HSE12s gives Ta3Nb3Co4Cu2 (space group I4/mmm, no. 139) (remark: doubtful: it includes the strain energy of another functional's geometry) an excess enthalpy over a mechanical mixture of P4/mmm Ta3Co2Cu and P4/mmm Nb3Co2Cu of -5.200 meV atom⁻¹.